First-principles data

When CuIn₄ in C2/m, monoclinic is calculated with PBE, the ΔHf is 0.11 eV atom⁻¹.